Task: estimate the SOGGA result for the ZnAl (1 1 0) surface (P4/mmm, tetragonal) (11.9 Å slab).
Answer: average DOS within approximately ±0.2 eV of the Fermi level 0.378 states/eV per atom

Task: estimate the hybrid DFT (HSE06) result for In₂MnHfTiS₆ (C2, monoclinic).
Answer: largest atomic spin magnetic moment 4.448 Bohr magnetons

Q: What does hybrid DFT (HSE06) give for a neutral platinum antisite on the titanium site (Pt(Ti)) in ZrTiPt₂Si₂ (P4̄m2, tetragonal) (simulation box of 48 atoms)?
A: The average outward movement of the atoms coordinating the defect site is 0.042 angstrom and the maximum displacement of a host atom from its unrelaxed position is 0.222 angstrom.

Q: What does GFN1-xTB (tight binding) give for an aluminum-for-silicon substitution (Al(Si)) (site 3 of 8) in Si₈CGe₇ (Pm, monoclinic) (on 1 of 16 sublattice sites)?
A: The average DOS within approximately ±0.4 eV of the Fermi level is 0.225 states/eV per atom.

Task: estimate the hybrid DFT (HSE06) result for the Sc₅ZrAu₄ (1 1 0) surface (P4/mmm, tetragonal) (4.7 Å slab).
Answer: average DOS within approximately ±0.2 eV of the Fermi level 0.732 states/eV per atom

Task: estimate the AM05 result for the Ba₅Mg₄In₄ (1 0 1) surface (C2/m, monoclinic) (9.4 Å slab) (remark: doubtful: the cells may differ in a second way, such as a distortion that only some of them made, so their differences needn't come from the stated change).
Answer: work function φ 1.2 eV

Q: What does DFT (LDA) give for Ni₃Fe (P6₃/mmc, hexagonal)?
A: The average DOS within approximately ±0.2 eV of the Fermi level is 0.772 states/eV per atom, the spin polarization near EF is -59.55 % and the largest atomic spin magnetic moment is 2.962 Bohr magnetons.
As measured, Ni3Fe (Cu3Au type, Pm-3m) has an ordered moment of 2.99 μB (for Fe, ordered state).

Q: What does AM05 give for a gold-for-copper substitution (Au(Cu)) (site 2 of 2) in YbCu₂ (P6₃/mmc, hexagonal) (12.5% Au doping) (remark: doubtful: the average over energy may be far from the value at the Fermi level itself, and can even change the other way)?
A: The average DOS within approximately ±0.4 eV of the Fermi level is 0.473 states/eV per atom.